Crystal & Case & Method & Remark & Result \\
\hline
Si & O-N pair ($\mathrm{O_{i}}$–$\mathrm{N_{i}}$), charge +1, Cs symmetry, local vibrational mode: the 4th highest of 6 & DFT (r2SCAN) & - & ν$_{harm}$ 614 cm-1; harmonic vibrational frequency with ¹⁸O substituted for ¹⁶O at the defect O atom 611 cm-1; harmonic frequency with one ²⁸Si atom 1.74 Å from the defect's N replaced by ³⁰Si 604 cm-1 \\
hydroxylated α-cristobalite SiO$_2$(101) (single silanols, 4.9 OH/nm²) & band of the bend of CH bonded to two C and Hf (mixed with the C-C stretch of CH bonded to two C and Hf; the 3rd highest in wavenumber of 5 such; 2 modes per cell) at the reacting site before the step O-Hf(C5H5)(NMe2)2* → O-HfH(C5H5)(NMe2)* + MeN=CH2 (earlier: HfCp(NMe2)3 binds at O-H and loses NMe2 as HNMe2), A$_{cell}$ = 1.6 nm² & DFT (PBEsol) & such values missed their lab check in r2SCAN+rVV10 & harmonic vibrational frequency (intensity-weighted average) 1005 cm-1 \\
4H-SiC & O-C pair ($\mathrm{O_{i}}$–$\mathrm{C_{i}}$), 4H polytype, charge +1, Cs symmetry, local vibrational mode: the 2nd highest of 4, shared by the defect's C and O & PBEsol at r2SCAN's lattice & - & ν$_{harm}$ 1076 cm-1 \\
β-Si$_3$N$_4$ & C-Al pair ($\mathrm{C_{Si}}$–$\mathrm{Al_{Si}}$), charge -1, Cs symmetry, local vibrational mode: the highest of 2, in a phonon gap & PBEsol at r2SCAN's lattice & its lab check passed, but had no case like this & ν$_{harm}$ 818 cm-1 \\
($\bar{1}$11) facet of monoclinic HfO$_2$ hydroxylated to 2.3 terminal and 2.3 bridging OH sites per nm² & band of the bend of OH bonded to two Hf (the highest in wavenumber of 5 such; one mode per cell) at the reacting site after the step O-HfCl3* + H2O → O-HfCl2(OH)* + HCl (earlier: HfCl4 binds at O-H and loses Cl as HCl), A$_{cell}$ = 1.3 nm² & DFT (PBEsol) & such values missed their lab check in r2SCAN+rVV10; the product may have lower forms & ν̃_harm 793 cm-1 \\